Calculated properties

We ran r2SCAN ΔSCF on r2SCAN+rVV10 geometries on a Ti atom (in F3Ti; bonded to 3 F, and to N of the surface) of the adsorbed product of the step N-H* + TiF4 → N-TiF3* + HF on NH-terminated TiN(111) (1 ML of NH on the sites of the next N layer) (surface coverage 1.08 nm⁻²) (remark: not checked against measurements; an idealized termination; the product may have lower forms; less sure for a transition metal in a compound) and found that its shift in Ti 2p3/2 core ionisation energy (binding energy plus adsorbate-free surface work function) relative to titanium attached to 4 F in TiF4 gas is -8.56 eV, its Ti 2p3/2 binding-energy shift excluding final-state relaxation, with the pre-adsorption surface work function added (reference: Ti bonded to 4 F in gas-phase TiF4) is -3.35 eV and its final-state (FS) term of the Ti 2p3/2 CLS (ref. Ti bound to 4 F in TiF4 gas, adsorbate-free surface WF added) is -5.21 eV. When a substitutional sodium dopant (Na_{C}) in cubic diamond (carbon) (charge -2, spin 1/2, about C3v symmetry, nucleus: C with 3 C at 1.46 Å and 1 Na at 1.91 Å, 3.15 Å from the atom with the most spin, mean of 3 alike) is calculated with HSE06, the ¹³C Fermi contact term a is 5.84 MHz, the axial component b of the carbon-13 hyperfine tensor (A∥ = a + 2b) is 4.71 MHz, the spin-up minus spin-down electron count in the atom's Voronoi cell is 0.035 electrons, the Ns↑ − Ns↓ in the atom's PAW sphere is 0.002 electrons and the net p-electron spin within the atom's projector augmented-wave sphere is 0.023 electrons. When a near-interface O_3≡Si• defect in the nitrided SiO2/Si-strained Si0.75Ge0.25(110) stack (6.1 Å into the amorphous SiO2 from interface 1, total charge 0, reaction: Si• + HF → Si-F + H) is calculated with HSE06 (remark: one path at one site in one model; the released atom ends up bonded, not free; not checked against measurements), the energy of the transition state relative to the final state is 2.62 eV. When an O atom (neighbours Zn at 1.92 Å (which has 4 O), In at 2.08 Å (5 O), In at 2.10 Å (6 O), Zn at 2.41 Å (5 O)) in amorphous In-Zn-O with In:Zn = 1:1 (defect-free, quenched sample 6, rearranged to a lower-energy structure, broadened by 1 eV, energy axis aligned to the experimental ZnO peak) is calculated with r2SCAN with half a core hole (remark: such values missed their lab check; a learned potential made the glass), the O K-edge onset energy (σ = 0.25 Mb) is 531.47 eV, the spectral centroid Ec of the oxygen K-edge absorption in the range 528 to 548 eV is 538.62 eV, the energy of the 1st of 3 peaks in the oxygen K-edge X-ray absorption spectrum is 534.6 eV, the O K-edge NEXAFS peak energy (2nd peak out of 3) is 540.9 eV and the energy position of peak 3 of 3 in the O K-edge absorption spectrum is 546.2 eV. We ran r2SCAN+rVV10//rev-vdW-DF2 on Al(CH3)2Cl adsorbed on the Rh-precovered (15.8 nm⁻²), Al/Rh-terminated (110) surface of RhAl (supercell area of 1.01 nm²) (remark: the same calculation in rev-vdW-DF2 missed its lab check on clean surfaces; an adsorbed state may be short-lived; it may split as it lands) and found that its adsorbate binding energy (negative = attractive) is -2.83 eV and its E_ads − E_ads(clean surface), positive if weaker is -0.97 eV. We ran optB88-vdW//rev-vdW-DF2 on CH3I* → CH3* + I* on Al/Cu-terminated θ-CuAl2(101) (remark: the same calculation in rev-vdW-DF2 missed its lab check) and found that its energy barrier for the surface reaction from the adsorbed initial state is 0.61 eV and its energy of the activated complex relative to the reactant in the gas phase is 0.14 eV. We ran r2SCAN+rVV10 on one NH3 molecule in TiSi2O6 glass (at the minimum-energy site of one simulation cell, centre 2.3 Å from the closest atom of the guest-free glass, closest contact H···O = 1.78 Å) (remark: not checked against measurements; a learned potential made the glass; bonds of the glass change; counted from a lower form of the glass) and found that its dissolution energy (referenced to the free gas, negative if favorable) is -1.38 eV and its zero-point energy correction to the solution energy is 0.15 eV. When an ordered monolayer of the carboxylic acid C7HF5O2 (R-COOH → RCOO* + ½ H2, R = pentafluorophenyl) on clean Au(111) single-crystal surface (areal density 3.43 nm⁻², 2-molecule supercell) is calculated with rev-vdW-DF2 (remark: this kind of calculation missed its lab check; without the herringbone reconstruction), the z_max(molecules) − z_max(uncoated surface), excluding H atoms is 8.4 angstrom. We ran r2SCAN ΔSCF on r2SCAN+rVV10 geometries on a Si atom (in H3O2Si; bonded to 2 H and O, and to O of the surface) of the adsorbed product of the step O-SiH3* + H2O2 → O-SiH2(OOH)* + H2 (earlier: SiH3(NiPr2) binds at O-H and loses NiPr2 as HNiPr2) on hydroxylated α-cristobalite SiO2(101) (single silanols, 4.9 OH/nm²) (surface coverage 0.61 nm⁻²) (remark: its lab check passed, but had no case like this; the product may have lower forms) and found that its Si 2p3/2 BE (vs. E_vac of the adsorbate-free surface, one-point calibration to experiment) is 107.80 eV, its ΔEB(Si 2p3/2) relative to the substrate line is -0.84 eV, its initial-state contribution to the Si 2p3/2 core-level shift relative to the substrate peak is -0.93 eV and its ΔBE_final(Si 2p3/2) vs. substrate peak is 0.09 eV. We ran r2SCAN on a Ga atom (with a share of the trapped electrons; neighbours O at 1.87, 1.89 and 2.09 Å; nearest metal Zn at 2.47 Å; 1.49 Å from the defect) at an O vacancy (charge 0; the missing O was bonded to 1 In, 2 Ga and 1 Zn; nearest metals Ga at 1.5 Å, Zn at 1.7 Å, Ga at 2.3 Å, In at 2.3 Å and Ga at 3.5 Å) in amorphous indium gallium zinc oxide with an atomic ratio of In:Ga:Zn = 1:4:1 (remark: not checked against measurements; a learned potential made the glass; with the core hole its sign may differ) and found that its initial-state ΔBE(Ga 1s) vs. the Ga mean in the defect-free film is -0.14 eV and its initial-state ΔBE(Ga 1s) vs. the same atom without the defect is -0.12 eV. When an O atom (bonded to 2 Ga and 1 Zn; 2.78 Å from the defect) at interstitial H (charge -1; as a hydroxyl; nearest metals Ga at 2.3 Å, Zn at 2.4 Å, Ga at 2.5 Å, Ga at 2.5 Å and Zn at 2.7 Å) in amorphous Ga-Zn-O with Ga:Zn = 2:1 is calculated with LAK on r2SCAN geometries (remark: such values missed their lab check; a learned potential made the glass; metals trap two of the electrons; includes a lasting rearrangement of the glass), the ¹⁷O QCC (C_Q) is 4.59 MHz. We ran LAK on r2SCAN geometries on a Zn atom (neighbours O at 1.85, 1.88 and 1.89 Å; nearest metal Zn at 2.73 Å; 2.55 Å from the defect) at an O vacancy with two H 3.0 Å away (charge +1; as H2; the missing O was bonded to 1 Ga and 2 Zn; the metals nearest to the vacant site are Ga at 1.8 Å, Zn at 2.6 Å, Zn at 2.8 Å, In at 3.1 Å and Ga at 3.7 Å) in low-density amorphous InGaZnO4 (4.75 g/cm³) (remark: not checked against measurements; a learned potential made the glass; the structure isn't a minimum in HSE06; the isotropic part lacks core polarization; this form is never the stable one in HSE06) and found that its a_iso(⁶⁷Zn) is -7.2 MHz, its principal ⁶⁷Zn hyperfine coupling constant of smallest magnitude is -4.4 MHz, its intermediate-magnitude principal value of the ⁶⁷Zn hyperfine tensor is -7.5 MHz and its ⁶⁷Zn HFC tensor principal value of greatest magnitude is -9.9 MHz. We ran HSE06+D3(BJ) on an interstitial H defect in the near-interface region of an amorphous Al2O3/monolayer WSe2 stack (monolayer WSe2, 0.4 Å from interface 2, O CN = 1 at q = +1, Al CN = 2 at q = -1) (remark: one site in one model) and found that its M_tot (spin) for charge state 0 is 1 Bohr magnetons, its nearest-neighbor distance of the H atom, to Se, charge state 0 is 1.549 angstrom, its IAO atomic charge of H for the defect in charge state 0 is -0.01 e and its Hirshfeld spin on the main spin-bearing atom, W, q = 0 is 0.60 Bohr magnetons. When magnesium at the indium position (Mg_{In}) in zinc-blende indium arsenide (charge state -1) is calculated with PBEsol (partly with r2SCAN force constants) + T-matrix (remark: not checked against measurements; the defect's scattering is probably a little low; a charged defect's resonance can depend on the cell's size; the change in the bonds probably reaches beyond the atoms calculated; the host's gap nearly or wholly closes in this functional), the lowest phonon scattering resonance frequency (sharp or broad) from phase-shift analysis is 2.2 THz. When the gas-phase protolysis Ir(acac)(CO)2 + CH3CH(CH3)OH → Ir(CH3CH(CH3)O)(CO)2 + Hacac (Hacac: acetylacetone (enol), acac: acetylacetonate) is calculated with collision-limit rate theory on r2SCAN-D4//ωB97X-D3(BJ) (remark: the same calculation in ωB97M-V missed its lab check on rates; no saddle was found, and the real rate may be far lower), the log10 of the upper-bound bimolecular rate constant in cm³/(molecule·s) at 100 °C (high-pressure limit) is -25.6, the log10 of the upper-bound bimolecular rate constant in cm³/(molecule·s) at 200 °C (high-pressure limit) is -21.9, the log10 of the upper-bound bimolecular rate constant in cm³/(molecule·s) at 300 °C (high-pressure limit) is -19.5 and the log10 of the upper-bound bimolecular rate constant in cm³/(molecule·s) at 400 °C (high-pressure limit) is -17.7. When the product complex for the gas-phase abstraction reaction Al(CH3)3 + O → Al(CH2)(CH3)2 + OH (multiplicity = 3) is calculated with ωB97X-D3(BJ), the entropy difference ΔS vs. free reactants (298 K, 1 bar) is -87.9 J/(mol K), the Al–O bond length (additional bond between the reactants) is 1.72 angstrom, the Mayer bond order (MBO) of the additional Al–O bond linking the reactants is 1.16, the Hirshfeld group charge Q of the atoms originating from the first reactant is 0.42 e and the fragment spin population of reactant 1 is 1.96. We ran HSE06 + transition-state theory with r2SCAN prefactors on amorphous SnO2 containing an H_i defect (sample average) (remark: a learned potential made the glass; the activation energy is too high, to judge by measurements on In-Ga-Zn oxides) and found that its log₁₀(D / cm² s⁻¹) in charge state +1 at 100 °C is -18.6, its log₁₀(D / cm² s⁻¹) in charge state +1 at 200 °C is -15.0, its log₁₀(D / cm² s⁻¹) in charge state +1 at 300 °C is -12.7 and its log₁₀(D / cm² s⁻¹) in charge state +1 at 400 °C is -11.1. We ran HSE06 on a silicon–aluminum defect pair (Si_{C}–Al_{Si}) in 4H-silicon carbide (on the quasi-cubic site of C and the quasi-cubic site of Si, net spin 1 μB at charge 0 and 0 μB at charge -1) (remark: the pair isn't bound at some charges) and found that its mass-weighted lattice relaxation ΔQ between the 0 and -1 charge states is 1.02 amu^½ Å and its largest single-atom relaxation between charge states 0 and -1 is 0.14 angstrom. When a silicon–hafnium defect pair (Si_{Y}–Hf_{Y}) in C-type yttrium oxide (most stable geometry for each charge state) is calculated with HSE06 (remark: the pair may not be bound; not checked against measurements), the relaxation volume at charge +2, Fermi level at the top of the valence band is -18.9 Å³, the trace of the relaxation volume tensor for q = +2, EF at the CBM is -9.7 Å³, the (dE_f/dε_∥)_min over orientations, (001) biaxial strain, tension positive, q = +2, EF = E_VBM is 132 meV/%, the (dE_f/dε_∥)_max over orientations, (001) biaxial strain, tension positive, q = +2, EF = E_VBM is 205 meV/%, the strain sensitivity of the defect formation energy under [110] uniaxial tensile stress, signed minimum over orientations (q = +2, Fermi level at VBM) is 24 meV/% and the max ∂E_form/∂ε for [110] uniaxial stress, tension positive, maximum taken over orientations, charge state q = +2, εF = VBM is 101 meV/%. When a free-standing (110)-cut membrane of rutile-structured TiO2 (P42/mnm) comprising 6 cationic layers (2×1 cell, bare, 1 Mg and 1 V_O per 38 Å² cell with Mg substituted for Ti, dopants in the outermost cation layer) is calculated with one-shot HSE06 on r2SCAN+rVV10 orbitals and geometries (remark: the same calculation in r2SCAN+rVV10 missed its lab check), the segregation energy from the film center, negative if favorable is -0.248 eV per Mg. When the reaction HI(g) → I(surface) + 1/2 H2(g) on bare Ir(100) following iodine adsorption, 3.4 × 10¹⁴ cm⁻² I added (1.18 nm² supercell) is calculated with rev-vdW-DF2//r2SCAN+rVV10 (remark: r2SCAN+rVV10 missed its lab check), the mean reaction energy between zero coverage and this coverage is -2.31 eV. We ran r2SCAN-D4//ωB97X-D3(BJ) on the gas-phase dissociative electron attachment e⁻ + Sc(OH)(OEt)2 → Sc(OEt)2 + OH⁻ (remark: not checked against measurements) and found that its thermochemical threshold at 0 K is 3.65 eV. We ran r2SCAN+rVV10 on the ligand transfer F* + SiCl4 → Cl* + SiFCl3, which hands Cl to the added Zr atom (originally bonded to 6 F; already with 1 Cl in place of as many F) on β-ZrF4(100) plus one ZrF4 formula unit (1.54 nm² supercell) (remark: this method missed its lab check on barriers) and found that its ΔE‡ relative to the adsorbed state is 0.74 eV, its relative energy of the transition state, with the separated reactants as zero is 0.14 eV, its backward barrier from the adsorbed product state is 0.80 eV and its maximum energy climb along the path through desorption, from any state to a later one is 0.74 eV. When a Zn atom (bonded to 4 O; 3.97 Å from the defect) at interstitial H (charge -1; as a hydroxyl; nearest metals Ga at 2.5 Å, Zn at 2.7 Å, Ga at 2.8 Å, Zn at 2.9 Å and In at 2.9 Å) in amorphous In-Ga-Zn oxide (In:Ga:Zn = 1:3:6) is calculated with HSE06 on r2SCAN geometries (remark: such values missed their lab check; a learned potential made the glass; metals trap two of the electrons, and in HSE06 such forms are almost never as stable as charge +1; includes a lasting rearrangement of the glass; the sign means little, as η is near 1), the ⁶⁷Zn quadrupolar coupling constant C_Q is -10.3 MHz. We ran RPBE//r2SCAN+rVV10 on a neutral Se atom on Ge's site in 2×1-reconstructed clean Ge(001) surface at −3.0% biaxial in-plane strain (1.20 nm² supercell) (remark: r2SCAN+rVV10 missed its lab check; includes a rearrangement of the surface; may include the trapping of the dopant's carrier) and found that its energy of the atom in the fourth layer under a dimer row relative to the ninth layer is -0.97 eV. We ran harmonic transition-state theory on RPBE//rev-vdW-DF2 on the reaction Co(iPr-dad)2* → Co(iPr-dad)* + iPr-dad* on Si-terminated CoSi2(111) precovered with 2.0 N(CH3)2 per nm² (1.49 nm² cell, iPr-dad: 1,4-diisopropyl-1,4-diazabutadiene) (remark: the barrier may be too high, as the path starts above the reactants' lowest state; DFT didn't follow the whole path; may be too fast, as any rise to the separated fragments isn't counted; the reactant is unbound in this method, so this means little) and found that its log10(kf/s⁻¹) at 200 °C is -28.7, its log10(kf/s⁻¹) at 300 °C is -22.1 and its log10(kf/s⁻¹) at 400 °C is -17.4. We ran rev-vdW-DF2 on CoCl2* dissociation to CoCl* and Cl* on the Co/Si-terminated CoSi(100) surface with 13.7 preadsorbed Si atoms per nm² (supercell area of 1.17 nm²) (remark: this method missed its lab check on clean surfaces' barriers; the saddle has no imaginary mode on a rigid slab) and found that its energy of the activated complex relative to the reactant in the gas phase is -3.69 eV and its ΔETS relative to the clean surface (gas-phase reference for both) is -0.36 eV. We ran LAK on r2SCAN geometries on an O atom (bonded to 3 In and 1 Ga at 1.92 to 2.43 Å) in amorphous indium gallium zinc oxide with an atomic ratio of In:Ga:Zn = 3:2:1 (quenched structure 7, no defects) (remark: such values missed their lab check; a learned potential made the glass) and found that its ¹⁷O QCC (C_Q) is -2.91 MHz. When an H atom (of a hydroxyl; nearest O at 0.982 and 1.86 Å; its O has Ga at 1.88 Å (which has 4 O), Ga at 1.96 Å (5 O)) at interstitial H (charge +1; as a hydroxyl; nearest metals Ga at 2.5 Å, Ga at 2.5 Å, Ga at 2.7 Å, Ga at 2.9 Å and Ga at 3.1 Å) in Ga2O3 in the amorphous phase is calculated with LAK on r2SCAN geometries (remark: such values missed their lab check, which had only other elements; a learned potential made the glass), the ²H QCC (C_Q) is 0.236 MHz and the EFG asymmetry parameter η is 0.12. When a surface O atom (bonded to H and Zn, and to Al of the adsorbate; 0.7 Å above the adsorbate-free surface's top heavy atom) beside reacted AlEt3 (split into C4H10Al (on O) and C2H5 (on Zn)) on hydroxylated wurtzite ZnO(0001) (5.6 bridging OH/nm²) (surface coverage 0.92 nm⁻²) is calculated with r2SCAN+rVV10 (remark: the slab has an unscreened polarization field; other products may be lower), the internuclear distance of the oxygen-hydrogen bond is 0.96 angstrom, the internuclear distance of the oxygen-zinc bond is 2.01 angstrom and the distance from surface O to the bonded Al atom of the adsorbate is 1.81 angstrom. We ran HSE06-D3(BJ)//r2SCAN+rVV10 on the reaction Al(CH3COO)2* + F* → Al vacancy + AlF(CH3COO)2(g) at a top Al atom (originally bonded to 5 F) on α-AlF3(01-12) at its fivefold site (1.92 nm² cell) (remark: not checked against measurements; a state may be metastable) and found that its energy required for desorption of the etch product is 5.74 eV. When O interstitial near SiO2/Si(001) with 1.5% biaxial tension (5.1 Å into amorphous SiO2 from interface 2, bonded to 1 O + 1 Si at charge 0 and to 2 Si at charge -2) is calculated with HSE06 (remark: one site in one model; the defect moves or rebonds away from this site; its depth differs with its charge; this method missed its lab check), the isotropic hyperfine coupling constant A_iso of the 17O nucleus with the most spin density, charge state -1 is -43.1 MHz.